First-principles data

With r²SCAN, we obtain for amorphous Y0.6Hf0.4O1.7 on GaN (remark: a learned potential made the glass) a density of the dielectric of 6.639 g/cc and a high-frequency dielectric constant of the insulator of 3.904. With r2SCAN with HSE06 band edges, we obtain for the Hf<sub>2</sub>Au/InGaP<sub>2</sub>(110) metal-semiconductor junction (remark: this method failed its lab check) an n-type barrier height of 0.82 eV and a p-type barrier height of 0.92 eV. With r2SCAN+rVV10, we obtain for monoclinic molybdenum dioxide (10-1)/rhombohedral lanthanum aluminate (0001) (remark: this method failed a lab check: work of separation) a work of separation W<sub>sep</sub> of 2.67 J/m^2. With r²SCAN, we obtain for CdTi/a-ZrO<sub>2</sub> (remark: a learned potential made the glass; this method failed a lab check: effective work function on HfO₂) an effective metal work function of 3.732 eV. Calculations on a zircon-type hafnium silicate (100)/trigonal praseodymium(III) oxide (0001) heterostructure with r2SCAN+rVV10 with HSE06 band edges (remark: 4f levels left out) yield a band offset VBM(HfSiO<sub>4</sub>) − VBM(Pr<sub>2</sub>O<sub>3</sub>) of -1.16 eV and a band offset CBM(HfSiO<sub>4</sub>) − CBM(Pr<sub>2</sub>O<sub>3</sub>) of 0.93 eV. Calculations on Re on InGaP2(001) with r2SCAN with HSE06 band edges (remark: this method failed a lab check: a barrier's change between two contacts on one III–V crystal; this method failed a lab check: a barrier's change between two nitrides or other such compounds on Si or Ge) yield an n-type barrier height of 0.69 eV and a p-type barrier height of 1.04 eV. With r2SCAN+rVV10, we obtain for orthorhombic Y<sub>4</sub>C<sub>5</sub>(100)/cubic silver chloride (110) a smallest cross-interface atomic separation of 2.30 Å and an interface dipole of -1.67 eV. Calculations on crystalline HfWN<sub>2</sub>/a-HfO<sub>2</sub>, with 7 O/nm² at the interface with r²SCAN (remark: a learned potential made the glass; this method failed its lab check) yield an effective metal work function of 4.591 eV. Calculations on cubic ZrRh<sub>3</sub>(100)/orthorhombic perovskite SRO(010) with r2SCAN+rVV10 yield a work of separation W<sub>sep</sub> of 4.25 J/m^2, a smallest cross-interface atomic separation of 1.96 Å and a contact potential V<sub>c</sub> of -0.22 eV. With r²SCAN, we obtain for the RhGa/silicon(111) metal-semiconductor junction a specific interfacial energy of 0.40 J/m^2. With r²SCAN, we obtain for Nb<sub>3</sub>Pd/a-HfSiO<sub>4</sub> (remark: a learned potential made the glass; this method failed a lab check: effective work function on HfO₂) an effective metal work function of 4.262 eV. Calculations on In0.375Al0.625Sb/InAs on InAs(001) with HSE06+SOC yield a band offset CBM(InAs) − CBM(In<sub>0.375</sub>Al<sub>0.625</sub>Sb) of -1.352 eV, a band offset VBM(In<sub>0.375</sub>Al<sub>0.625</sub>Sb) − VBM(InAs) of 0.508 eV, a theoretical bandgap of In<sub>0.375</sub>Al<sub>0.625</sub>Sb of 1.144 eV and a theoretical bandgap of InAs of 0.300 eV. Calculations on CsCl-type YAg(111)/rhombohedral SmSI(0001) with r2SCAN+rVV10 (remark: this method failed a lab check: work of separation) yield a work of separation W<sub>sep</sub> of 0.47 J/m^2. Calculations on an orthorhombic TlAgTe(100)/spinel magnesium scandium sulfide (100) heterostructure with r2SCAN+rVV10 with HSE06 band edges yield a band offset VBM(TlAgTe) − VBM(MgSc<sub>2</sub>S<sub>4</sub>) of 1.97 eV and a band offset CBM(TlAgTe) − CBM(MgSc<sub>2</sub>S<sub>4</sub>) of 0.24 eV. With r2SCAN+rVV10, we obtain for orthorhombic Hf<sub>3</sub>AlN(021)/chalcopyrite CuBS<sub>2</sub>(101) (remark: this method failed a lab check: work of separation) a work of separation W<sub>sep</sub> of 2.56 J/m^2. Calculations on the TiGa<sub>3</sub>/AlGaN<sub>2</sub>(0001) metal-semiconductor junction with r2SCAN with HSE06 band edges (remark: this method failed its lab check) yield an n-type barrier height of 0.79 eV and a p-type barrier height of 3.39 eV. Calculations on Fm-3m SrF2(111) on P63/mmc Ru(0001) with r2SCAN+rVV10 (remark: this method missed its lab check) yield a static dielectric constant κ of the film's parent bulk crystal perpendicular to the interface of 6.49 and a surface-normal component of the film material's bulk electronic dielectric tensor of 2.18. With r²SCAN, we obtain for the Gd<sub>3</sub>Si<sub>5</sub>/silicon(001) metal-semiconductor junction, with segregated As a specific interfacial energy of 0.87 J/m^2. Calculations on A15 tungsten(111)/cubic cesium hexachlorostannate (111) with r2SCAN+rVV10 (remark: this method failed a lab check: work of separation) yield a work of separation W<sub>sep</sub> of 1.94 J/m^2. Calculations on the chromium/zinc oxide (10-10) metal-semiconductor junction with r²SCAN yield a specific interfacial energy of 1.38 J/m^2. Calculations on a cubic PtAl(110) contact to orthorhombic thallium(III) fluoride (101) with r2SCAN+rVV10 with HSE06 band edges (remark: this method failed a lab check: a barrier's change between two metals on one substrate) yield an n-type barrier height of -0.82 eV and a p-type barrier height of 4.06 eV. Calculations on a rutile-type ruthenium dioxide (100) contact to monoclinic arsenic triselenide (010) with r2SCAN+rVV10 with HSE06 band edges (remark: this method failed a lab check: a barrier's change between two metals on one substrate) yield an n-type barrier height of 1.52 eV and a p-type barrier height of 0.44 eV. With r2SCAN+rVV10 with HSE06 band edges, we obtain for Mo0.5W0.5Te2 on PtSTe (remark: this method failed a lab check: barrier for holes) a band offset VBM(PtSTe) − VBM(Mo<sub>0.5</sub>W<sub>0.5</sub>Te<sub>2</sub>) of 0.001 eV. With r²SCAN, we obtain for Ge(001)/NiGe(010) heterointerface with C atoms occupying Ge sites (at a coverage of 1.55 × 10¹⁴ atoms cm⁻²) (remark: the Fermi level reaches a band edge; an idealized interface; this method failed its lab check) a ΔΦ<sub>Bn</sub> (doped − undoped) of 0.00 eV. Calculations on a tetragonal Hg<sub>2</sub>GeSe<sub>4</sub>(001)/rhombohedral barium titanate (11-20) heterostructure with r2SCAN+rVV10 with HSE06 band edges yield a band offset VBM(Hg<sub>2</sub>GeSe<sub>4</sub>) − VBM(BaTiO<sub>3</sub>) of 1.47 eV and a band offset CBM(Hg<sub>2</sub>GeSe<sub>4</sub>) − CBM(BaTiO<sub>3</sub>) of -1.08 eV. With r2SCAN+rVV10, we obtain for cubic lanthanum monotelluride (100)/tetragonal AlInAs<sub>2</sub>(100) [zincblende (110)] a smallest cross-interface atomic separation of 2.89 Å and an interface dipole of -1.73 eV. With r2SCAN+rVV10, we obtain for monoclinic CuAl(001)/tetragonal titanium trialuminide (001) a work of separation W<sub>sep</sub> of 3.02 J/m^2, a smallest cross-interface atomic separation of 2.35 Å and a contact potential V<sub>c</sub> of 0.11 eV. With r²SCAN, we obtain for a-Hf<sub>0.8</sub>Sc<sub>0.2</sub>O<sub>1.9</sub> deposited on gallium nitride (remark: a learned potential made the glass) a density of the dielectric of 7.743 g/cc and a high-frequency dielectric constant of the insulator of 3.948. Calculations on the lanthanum oxychloride (001)/zirconium(0001) interface with r2SCAN+rVV10 (remark: this method failed a lab check: a work of adhesion's change between two substrates) yield a work of separation W<sub>sep</sub> of 0.90 J/m^2, a work of adhesion W<sub>ad</sub> (at most 2γ_metal) of 0.90 J/m^2 and a contact angle of 123 °. Calculations on crystalline Ni<sub>3</sub>Tc/a-HfO<sub>2</sub> with r2SCAN with HSE06 band edges (remark: a learned potential made the glass; doubtful) yield a p-type barrier height of 3.589 eV. With HSE06+SOC, we obtain for In<sub>0.6875</sub>Ga<sub>0.3125</sub>As<sub>0.75</sub>Sb<sub>0.25</sub>/InAs<sub>0.5625</sub>Sb<sub>0.4375</sub> on AlSb(001) (remark: a layer has next to no gap) a band offset CBM(InAs<sub>0.5625</sub>Sb<sub>0.4375</sub>) − CBM(In<sub>0.6875</sub>Ga<sub>0.3125</sub>As<sub>0.75</sub>Sb<sub>0.25</sub>) of 0.135 eV, a band offset VBM(In<sub>0.6875</sub>Ga<sub>0.3125</sub>As<sub>0.75</sub>Sb<sub>0.25</sub>) − VBM(InAs<sub>0.5625</sub>Sb<sub>0.4375</sub>) of -0.112 eV, a theoretical bandgap of In<sub>0.6875</sub>Ga<sub>0.3125</sub>As<sub>0.75</sub>Sb<sub>0.25</sub> of 0.014 eV and a theoretical bandgap of InAs<sub>0.5625</sub>Sb<sub>0.4375</sub> of 0.038 eV. Calculations on R-3m Pt3Te4(0001) on I4/mcm Fe2B(101) with r2SCAN+rVV10 yield a work of separation W<sub>sep</sub> of 1.45 J/m^2, a smallest cross-interface atomic separation of 2.52 Å and a contact potential V<sub>c</sub> of 0.53 eV.